Computed values

crystal  case  functional  remark  core-level Si 2p3/2 binding energy (from the vacuum level of the adsorbate-free surface, calibrated to one measured line) [eV]  core-level Si 2p3/2 binding-energy shift (relative to the substrate's own line) [eV]
pristine p(2×2)-reconstructed Si(100) with buckled dimers  surface Si atom (bonded to 3 Si, and to In of the adsorbate; 0.1 Å below the adsorbate-free surface's top heavy atom) beside intact adsorbed InMe3, coverage 0.85 per nm²  HSE06 ΔSCF on r²SCAN+rVV10 geometries  its lab check passed, but had no case like this; at best metastable, as a reacted form is lower  103.73  -0.57